First-principles data

Compound	Symmetry	System	Method	Remark	Result
stannite-type ZnCu₂SiTe₄	-	+1.5% strain along [110], no Poisson relaxation	PBEsol	-	E_strain 1.772 meV atom⁻¹; uniaxial stress σ (positive in tension) 1.440 GPa
Cd2MnS3	P63mc	+3% biaxial strain in the (11-20) plane	PET-OMat-S (machine-learned potential)	not the ground state	E_strain 11.00 meV atom⁻¹; average in-plane stress (tensile positive) 2.410 GPa